First-principles data

1. YCuSSe in Cmm2: DFT (r2SCAN) average electron effective mass 0.36 m_0
2. MgCdHg2S4 in I-42m: TASK average electron effective mass 0.21 m_0
3. Li2SiF6 in P-31m: vdW-DF2 average electron effective mass 0.73 m_0
4. ZnCN2 in I-4m2: DFT (r2SCAN) average electron effective mass 0.64 m_0